Calculated properties

At the r2SCAN level, the (111) surface plane of Gd$_2$Ni$_2$In (Cmmm) shows an E$_{surf}$ of 1.15 J m-2.
According to r2SCAN, the (123) surface of Cu2CdSnS4 (I-4) (remark: may be polar) has an E$_{surf}$ of 0.52 J m-2.
According to r²SCAN+rVV10, the (10$\bar{1}$) surface plane of Ca$_5$ZnO$_6$ (C2/m) has an E$_{surf}$ of 0.90 J m-2.
At the r2SCAN level, the (311) surface plane of Sc$_2$PdIn (Fm$\bar{3}$m) shows an E$_{surf}$ of 1.32 J m-2.
At the r2SCAN level, the (102) surface of AgCuHgSnTe4 (I-4) shows an E$_{surf}$ of 0.31 J m-2.
According to r2SCAN, the (100) surface of Mg6Ni16Si7 (Fm-3m) (no spin) has an E$_{surf}$ of 2.08 J m-2.
At the r2SCAN level, the (10-11) surface of Ta3GaC2 (P63/mmc) shows an E$_{surf}$ of 2.39 J m-2.
According to r2SCAN, the (112) surface plane of scheelite-type PWO (I4$_1$/a) has an E$_{surf}$ of 0.39 J m-2.
At the r²SCAN+rVV10 level, the (023) surface plane of Zr$_3$O$_3$N$_2$ (Cmcm) shows an E$_{surf}$ of 1.35 J m-2.
At the r2SCAN level, the (10-1) surface of Hf14ZrTaO32 (P1) shows an E$_{surf}$ of 1.57 J m-2.
At the r2SCAN level, the (010) surface plane of CuCdAlTe$_3$ (Cm) shows an E$_{surf}$ of 0.33 J m-2.
At the r2SCAN level, the (110) surface plane of SmBi$_3$O$_6$ (Ia$\bar{3}$) shows an E$_{surf}$ of 0.41 J m-2.